First-principles data

At the HSE06 hybrid DFT level, hcp gold [P6₃/mmc, #194] (initially HCP) (remark: doubtful: it includes the strain energy of another functional's geometry) shows a total energy with respect to the face-centered cubic phase of 27.98 meV per atom.